DFT results

| compound | symmetry | system | theory | remark | formation energy [eV] |
|---|---|---|---|---|---|
| TiV2Cr | P4/mmm | neutral H interstitial, 32-atom cell, from the pure elements | r²SCAN | - | -0.69 |
| CsCl-type GaRh | - | neutral missing Ga atom (v_Ga), Rh-rich environment, 32 atoms per supercell | PET-MAD-S 1.6 (machine-learned potential) | - | -0.41 |
| TaZr3N4 | R-3m, no. 166 | neutral Zr antisite on the Ta site (Zr_Ta), 32-atom cell, chemical potentials of the pure elements | r2SCAN+SOC | doubtful: it includes the strain energy of another functional's geometry | -1.83 |
| CsGeO6I | P312, no. 149 | neutral interstitial F atom (F_i), 27-atom cell, chemical potentials of the pure elements | HSE06 | doubtful: it includes the strain energy of another functional's geometry | 0.74 |
| Sr3Cu2Ge3 | Cmcm | neutral Ge interstitial, 32-atom cell, from the pure elements | optPBE-vdW | doubtful: it includes the strain energy of another functional's geometry | 0.35 |
| RhIrSrO6 | P312, no. 149 | neutral missing O atom (v_O), 27-atom cell, chemical potentials of the pure elements | SevenNet-0 (machine-learned potential) | - | 1.69 |
| AlCu4Sr2Ge3 | P-4m2, no. 115 | neutral missing Cu atom (v_Cu) (site 2 of 3), 30-atom cell, chemical potentials of the pure elements | r2SCAN+SOC | doubtful: it includes the strain energy of another functional's geometry | 1.08 |
| CaYIr2Ga | C2 | neutral Ir vacancy, 35-atom cell, from the pure elements | HSE06 | doubtful: it includes the strain energy of another functional's geometry | 1.87 |
| FeMo4Ta5 | P4/mmm, no. 123 | neutral missing Mo atom (v_Mo) (14-fold site), 40-atom cell, chemical potentials of the pure elements | r²SCAN | - | 3.34 |
| Ga5N2P2Sb | Cm, no. 8 | neutral Ga antisite on the N site (Ga_N) (1-fold site), 30-atom cell, chemical potentials of the pure elements | LDA | doubtful: it includes the strain energy of another functional's geometry | 0.43 |
| In7Ir2Ca | I4/mmm, no. 139 | neutral missing In atom (v_In) (12-fold site), 30-atom cell, chemical potentials of the pure elements | optB88-vdW | doubtful: it includes the strain energy of another functional's geometry | 1.06 |
| Hf2CoAl3 | P63/mmc | neutral Hf vacancy, 36-atom cell, from the pure elements | MACE-MPA-0 (machine-learned potential) | - | 2.63 |